Computed values

Crystal; Case; Theory; Remark; Result
Ga-site vacancy with 2 H atoms added, near the interface of Al2O3 on (0001) GaN; 3.4 Å into the GaN from interface 1, the Ga face, (0001), of GaN against Al2O3; HSE06 hybrid DFT; one site in one model; "net spin magnetic moment in charge state +3 2 Bohr magnetons; Hirshfeld spin moment of the N atom carrying the most spin, charge state +3 0.97 Bohr magnetons"
interstitial Rh atom in a-SiOₓ (x = 1.75); charge +3, mean over cells' lowest sites; r2SCAN meta-GGA; "the glass is a bond-switching model; charge or spin leaves the guest in some cells; an electronic state is unsure"; total spin moment M_tot 0.0 Bohr magnetons